* ordered WS<sub>1.75</sub>Se<sub>0.25</sub> (P3m1), under uniaxial strain of -3% in the [11-20] direction: MACE-MPA-0+D3(BJ) (machine-learned potential) volume per atom 17.9 Å3/atom
* CoAgAl<sub>2</sub> (P4/mmm), NM calculation: PBEsol volume per atom 13.6 Å3/atom
* KBiO<sub>2</sub> (P4mm): SevenNet-l3i5+D3(BJ) (machine-learned potential) (remark: doubtful: it relaxed to a cell whose proportions differ from the given one's by over 8%) formation energy per atom -1.25 eV atom⁻¹
* CdHgZn<sub>2</sub>S<sub>4</sub> (Cm), biaxial ε<sub>∥</sub> = -2%, (100) plane: PBEsol first-shell Hg bond distance (max.) 2.512 Å, out-of-plane strain ε<sub>⊥</sub> for the (100) orientation 1.568 %
* ordered MgS<sub>0.5</sub>Se<sub>0.5</sub> (P-4m2), under uniaxial strain of +1.6% in the [001] direction: GW (G0W0 from PBE) computed direct gap E<sub>g</sub>,dir 4.236 eV
* HfTaSe4, sheet, -1% biaxial strain in its plane: WC work function 5.03 eV
* hexagonal close-packed Ti: GFN1-xTB (tight binding) bulk modulus B<sub>0</sub> 153 GPa [measured: bulk modulus 105.1 GPa (isothermal)]
* HfZrNb<sub>2</sub>N<sub>4</sub> (Pmmm), (100) in-plane biaxial strain of +2.25%, no out-of-plane cell relaxation: PBE mean nearest-neighbour distance 2.263 Å, minimum first-shell distance around Zr 2.298 Å, first-shell Zr bond distance (max.) 2.303 Å
* K<sub>2</sub>NiO<sub>2</sub> (I4/mmm): PBEsol isotropic shear modulus μ (Hill approximation) 16.01 GPa, VRH-averaged elastic modulus E 41.17 GPa, elastic stiffness coefficient c<sub>11</sub> 44.64 GPa, elastic stiffness coefficient c<sub>12</sub> 21.38 GPa, elastic stiffness coefficient c<sub>13</sub> 20.15 GPa, elastic stiffness coefficient c<sub>33</sub> 85.90 GPa
* In<sub>2</sub>AlAsSb<sub>2</sub> (F222), biaxial ε<sub>∥</sub> = -3%, (001) plane: PET-OMat-S (machine-learned potential) volume per atom 24.3 Å3/atom
* W<sub>2</sub>MoSi<sub>6</sub> (C222), under uniaxial strain of -0.5% in the [001] direction: PBEsol (remark: without LO-TO splitting) highest phonon wavenumber at q = 0 (without LO–TO splitting) 429 cm-1
* ordered Sn<sub>0.1</sub>Si<sub>0.9</sub> (R3m): RPBE (remark: doubtful: it includes the strain energy of another functional's geometry) formation energy per atom 0.08 eV atom⁻¹
* CoAl<sub>4</sub> (R-3m): SevenNet-0 (machine-learned potential) elastic stiffness coefficient c<sub>44</sub> 15.13 GPa, Poisson's ratio (Hill) 0.397, longitudinal wave velocity of the polycrystalline aggregate 5.911 km/s, v<sub>t</sub> (polycrystal) 2.446 km/s, Debye temperature from elastic constants 334.4 K
* AuSn<sub>2</sub>Sb<sub>2</sub> (C222), under uniaxial strain of -2.25% in the [100] direction: LDA DOS within ~0.2 eV of E<sub>F</sub> 0.477 states/eV per atom
* caesium hydrogen sulfate (CsHSO4) (P2_1/c, no. 14), -1.6% uniaxial strain parallel to [100]: LDA computed direct gap E<sub>g</sub>,dir 5.427 eV
* TaNbMo<sub>3</sub>Mn (R3m): PBE DOS within ~0.2 eV of E<sub>F</sub> 1.092 states/eV per atom, spin polarization near E<sub>F</sub> 23.15 %, largest local spin magnetic moment μ<sub>spin</sub> 1.693 μB